[DFT (PBE)] ZnPbS2 (P4/mmm): density of states within about 0.2 eV of the Fermi level = 0.198 states/eV per atom, mean Fermi velocity = 7.137 10⁵ m/s
[DFT (PBEsol)] HfWN2 (P-3m1): volume = 10.7 Å³/atom
[SevenNet-0 (machine-learned potential)] tetragonal BaTiO3 (P4mm), (100) plane strained biaxially by +3%, remaining dimensions unchanged: energy relative to the unstrained cell = 16.40 meV/atom, mean in-plane stress, positive in tension = 5.889 GPa
[DFT-LDA] Pt2S3Se (P3m1): theoretical smallest direct gap = 0.699 eV
[DFT (PBE)] L12 NiAu3 (Pm-3m), +1.5% uniaxial strain along [110] (remark: doubtful): density of states within about 0.2 eV of the Fermi level = 0.628 states/eV per atom, mean Fermi velocity = 4.989 10⁵ m/s
[DFT (PBEsol)] TaNb3P4 (Imm2): volume = 15.6 Å³/atom
[PW91] Sr2ZrMnO6 (P4/mmm) (remark: not the ground state): largest spin moment on one atom = 2.817 μB
[DFT (PBE)] beta′-AgZn (Pm-3m): density = 8.902 g/cm³, mean distance to the nearest neighbour = 2.759 Å, lattice constant a = 3.185 Å, mean distance from the Ag site to its 8 nearest neighbours = 2.759 Å; vs experiment: a = 3.16 Å (β', cP2)
[DFT (PBEsol)] W2Te3S, sheet: theoretical band gap = 1.24 eV
[DFT (PBEsol)] Hf9W4S (P63/mmc): lattice constant a = 8.584 Å, lattice constant c = 8.490 Å, density = 14.55 g/cm³, mean distance to the nearest neighbour = 2.702 Å, shortest distance from Hf to its first shell of neighbours = 2.638 Å, longest distance from Hf to its first shell of neighbours = 3.216 Å
[PET-OMAD-S (machine-learned potential)] Mg2ZrTiS6 (R3): shear modulus (Hill average) = 30.62 GPa, Young's modulus (Hill average) = 80.84 GPa, elastic constant C11 = 117.1 GPa, elastic constant C12 = 58.87 GPa, elastic constant C13 = 52.43 GPa, elastic constant C33 = 113.4 GPa
[SevenNet-0 (machine-learned potential)] Ti2ZrCN2 (I4/mmm), -3% (110) biaxial strain: volume = 10.5 Å³/atom
[DFT (PBE)] Ti3CoSi8 (Pm-3m): formation energy = -0.11 eV/atom
[r2SCAN meta-GGA] Ir2PtNiSi4 (Pm) (remark: doubtful: it includes the strain energy of another functional's geometry): formation energy = -0.69 eV/atom
[DFT (PBEsol)] In2AlN3 (Cmc21): longest distance from In to its first shell of neighbours = 2.165 Å
[DFT (PBEsol)] BaHgF4 (R-3m), lattice fixed to that of BaCdF4: mean distance to the nearest neighbour = 2.417 Å, mean distance from the Hg site to its 8 nearest neighbours = 2.438 Å